{"compound": "4H-SiC", "space_group": "P63mc", "system": "interstitial Au, 4H polytype, charge +2, spin 1/2, about Cs symmetry, nucleus: C with 4 Si at 1.88 to 1.89 Å, 2.86 Å from the atom with the most spin", "method": "r2SCAN on HSE06 geometries", "remark": "in a test radical the isotropic part was over 25% off the all-electron value", "¹³C Fermi contact term a [MHz]": 15.0, "b(¹³C) (where A∥ = a + 2b) [MHz]": 4.12}
{"compound": "cubic diamond (carbon)", "system": "substitutional Cr dopant, charge -1, spin 1/2, about D2d symmetry, nucleus: C with 4 C at 1.53 to 1.55 Å, 3.91 Å from the atom with the most spin, mean of 4 alike", "method": "r2SCAN on HSE06 geometries", "remark": "in a test radical the isotropic part was over 25% off the all-electron value", "¹³C Fermi contact term a [MHz]": 1.38, "b(¹³C) (where A∥ = a + 2b) [MHz]": 0.48}